DFT results

initially clean Au(111) after adsorption of 10.3 O atoms per nm², periodic surface cell, 0.87 nm² in area
functional: r2SCAN+rVV10
remark: a rebuilt layer, which a real surface needn't reach; from a provisional projection
⟨ICOHP⟩ of intact Au–Au back bonds, before modification, surface Au sites taking up 1 added O: -0.67 eV
back-bond strength as mean ICOHP after modification, intact Au–Au bonds of surface Au bonded to 1 added O: -0.64 eV